r2SCAN+rVV10 gives C12H17NO4S (P21) a hole eff. mass (b direction) of 7.7 m₀ and a hole effective mass at 2° from the a axis of 8.2 m₀. r2SCAN+rVV10 gives CdAsCl (P21/m) a mh* at 27° from [10−1] of 0.30 m₀, a mh* at 6° from [101] of 1.1 m₀ and a hole eff. mass (b direction) of 3.7 m₀. r²SCAN predicts that Gd(OH)Se (P21/m) has a hole eff. mass (b direction) of 0.43 m₀, a m*h,a of 1.2 m₀ and an effective hole mass along the ab-plane normal of 20 m₀. r2SCAN+rVV10 predicts that C26H26Br2CuN6O2S2 (P-1) has a hole effective mass mh* at 4° from [010] of 2.8 m₀ and an effective mass of holes at 13° to the bc-plane normal of 11 m₀. r2SCAN+U+rVV10 predicts that TlTi2Cl6 (C2/m) has a hole eff. mass (b direction) of 3.3 m₀, a mh* at 20° from [10−1] of 4.8 m₀ and a mh* at 13° from [101] of 30 m₀. r2SCAN+rVV10 predicts that Rb3Tm2SbTe6 (C2/m) has a m*h,a of 0.75 m₀, a hole eff. mass (b direction) of 0.76 m₀ and an effective hole mass along the ab-plane normal of 14 m₀. r2SCAN+rVV10 gives Li3Pb2PaSe6 (C2/m) a hole effective mass at 9° from the a axis of 0.23 m₀, a hole eff. mass (b direction) of 0.78 m₀ and a hole effective mass at 9 degrees from the direction perpendicular to the ab plane of 1.3 m₀. r2SCAN+rVV10 predicts that Fr3RbSe2 (P-4m2) has an effective hole mass parallel to the ab plane of 2.7 m₀ and a hole eff. mass (c direction) of 1.6 m₀. r2SCAN+U predicts that CaNiPd3O8 (R-3m) has an effective hole mass parallel to the ab plane of 3.8 m₀ and a hole eff. mass (c direction) of 11 m₀. r²SCAN gives RaGd2PtO5 (P4/mbm) an effective hole mass parallel to the ab plane of 4.8 m₀ and a hole eff. mass (c direction) of 1.3 m₀. r2SCAN+U predicts that FrFe(CO3)2 (R-3) has an effective hole mass parallel to the ab plane of 3.6 m₀. r²SCAN predicts that K4Sc3GaO8 (R-3m) has an effective hole mass parallel to the ab plane of 1.5 m₀ and a hole eff. mass (c direction) of 7.3 m₀.